Calculated properties

1. bare Ru(0001) slab, reaction HfCp(NMe2)3 → C11H22HfN3* + H* (by C-H scission; HfCp(NMe2)3 = (cyclopentadienyl)tris(dimethylamido)hafnium) at a full inhibitor layer of benzenethiol (bound by PhSH → C6H5* + S* + ½ H2; 1.9 per nm²), less one molecule per cell,, lateral cell area 1.57 nm², under 10 Pa of gas: transition-state theory on rev-vdW-DF2//r2SCAN+rVV10 (remark: not checked against measurements; with estimated vibrations) Arrhenius activation energy of the reaction from the adsorbed state at 250 °C 0.76 eV, log10 of the first-order rate constant for reaction of the adsorbed species, in s⁻¹, at 250 °C 5.8, log10(k_−1/s⁻¹) for the reverse step at 250 °C 6.0, log10 of the reaction probability at 250 °C -0.1
2. amorphous SiO2 with 4.1 OH per nm², reaction O-H* + Ru(C6H6)(chd) → O-Ru(C6H6)(chd·H)* (Ru(C6H6)(chd) = (benzene)(1,3-cyclohexadiene)ruthenium) at a full inhibitor layer of bis(dimethylamino)dimethylsilane (bound by SiMe2(NMe2)2 + H* → SiC4H12N* + C2H7N; 2.1 per nm²), 1.45 nm² cell, gas at 10 Pa: transition-state theory on HSE06-D3(BJ)//r2SCAN+rVV10 (remark: not checked against measurements; one patch of a glass that a learned potential made; the slab has a lower form; with estimated vibrations) Arrhenius activation energy of the reaction from the adsorbed state at 250 °C 2.30 eV, log10 of the first-order rate constant for reaction of the adsorbed species, in s⁻¹, at 250 °C -9.6, log10(k_−1/s⁻¹) for the reverse step at 250 °C 7.1, log10 of the forward rate per site in s⁻¹ at 250 °C, ignoring the reverse reaction -16.9
3. amorphous Al₂O₃ with 7.2 OH/nm², reaction [C2H3O2]* + MoCp2H2 → H* + [C2H3O2]MoH(C5H5)2* (MoCp2H2 = bis(cyclopentadienyl)dihydridomolybdenum) at a full inhibitor layer of acetic acid (bound by AcOH + OH* → C2H3O2* + H2O; 5.4 per nm²), less one molecule per cell,, lateral cell area 1.11 nm², under 10 Pa of gas: transition-state theory on optB88-vdW//r2SCAN+rVV10 (remark: not checked against measurements; from a constrained structure, not a true saddle; one patch of a glass that a learned potential made; the reference layer relaxed to a lower form; the slab has a lower form; with estimated vibrations) Arrhenius activation energy of the reaction from the adsorbed state at 250 °C 1.97 eV, log10 of the first-order rate constant for reaction of the adsorbed species, in s⁻¹, at 250 °C -6.7, log10(k_−1/s⁻¹) for the reverse step at 250 °C 10.6, log10 of the forward rate per site in s⁻¹ at 250 °C, ignoring the reverse reaction -11.1
4. a-Si₃N₄ with 4.3 NH₂/nm² and 4.3 NH/nm², reaction N-H* + Si2H6 → N-SiH2(SiH3)* + H2, lateral cell area 1.16 nm², under 10 Pa of gas: transition-state theory on optB88-vdW//r2SCAN+rVV10 (remark: r2SCAN+rVV10 missed its lab check on sticking probabilities; a lower path may exist; its edge-sharing tetrahedra may be unusually reactive; one patch of a glass that a learned potential made; the slab has a lower form) Arrhenius activation energy of the reaction from the adsorbed state at 250 °C 1.32 eV, log10 of the first-order rate constant for reaction of the adsorbed species, in s⁻¹, at 250 °C -1.2, log10(k_−1/s⁻¹) for the reverse step at 250 °C -6.4, log10 of the reaction probability at 250 °C -12.4
5. bare W(110) slab, reaction HfCp(NMe2)3 → C11H22HfN3* + H* (by C-H scission; HfCp(NMe2)3 = (cyclopentadienyl)tris(dimethylamido)hafnium) at a full inhibitor layer of N,N-dimethylaniline (bound by PhNMe2 → C8H10N* + ½ H2; 2.0 per nm²), less one molecule per cell,, lateral cell area 1.48 nm², under 10 Pa of gas: transition-state theory on rev-vdW-DF2//r2SCAN+rVV10 (remark: not checked against measurements; with estimated vibrations) Arrhenius activation energy of the reaction from the adsorbed state at 250 °C 0.55 eV, log10 of the first-order rate constant for reaction of the adsorbed species, in s⁻¹, at 250 °C 7.8, log10(k_−1/s⁻¹) for the reverse step at 250 °C 2.0, log10 of the reaction probability at 250 °C 0.0
6. bare TiN(100), reaction Mo(MeCp)(CO)2(NO) → O* + C8H7MoNO2* (Mo(MeCp)(CO)2(NO) = dicarbonyl(methylcyclopentadienyl)(nitrosyl)molybdenum) at a full inhibitor layer of butanethiol (bound by BuSH → C4H9S* + ½ H2; 5.6 per nm²), less one molecule per cell,, 1.78 nm² cell, gas at 10 Pa: transition-state theory on rev-vdW-DF2//r2SCAN+rVV10 (remark: not checked against measurements; an unconfirmed saddle; the reference layer relaxed to a lower form; with estimated vibrations) Arrhenius activation energy of the reaction from the adsorbed state at 250 °C 2.20 eV, log10 of the first-order rate constant for reaction of the adsorbed species, in s⁻¹, at 250 °C -10.7, log10(k_−1/s⁻¹) for the reverse step at 250 °C 1.1, log10 of the forward rate per site in s⁻¹ at 250 °C, ignoring the reverse reaction -20.9
7. amorphous HfO₂ with 6.7 OH/nm², reaction [C4H9O3P]H* + Hf(OtBu)4 → [C4H9O3P]Hf(OtBu)3* + tBuOH (Hf(OtBu)4 = tetrakis(tert-butoxo)hafnium) at a full inhibitor layer of butylphosphonic acid (bound by BuPO3H2 + OH* → PC4H10O3* + H2O; 3.3 per nm²), less one molecule per cell,, lateral cell area 1.19 nm², under 10 Pa of gas: transition-state theory on HSE06-D3(BJ)//r2SCAN+rVV10 (remark: not checked against measurements; crowded by its periodic images; one patch of a glass that a learned potential made; with estimated vibrations) Arrhenius activation energy of the reaction from the adsorbed state at 250 °C 0.81 eV, log10 of the first-order rate constant for reaction of the adsorbed species, in s⁻¹, at 250 °C 2.9